Calculated properties

NbAsSe5, point defect Mo_Nb in a sheet, site fraction 1/4 by r2SCAN -> electronic density of states near the Fermi level (within about 0.4 eV) 0.302 states/eV per atom
ZnPt5 [P4/mmm], point defect Pd_Pt (site 2 of 3), site fraction 1/20 by PBEsol -> electronic density of states near the Fermi level (within about 0.4 eV) 1.064 states/eV per atom